According to rev-vdW-DF2, ordered Hf0.75Zr0.25S1.5Se0.5 (C2/m) has a cell volume per atom of 22.8 Å³/atom.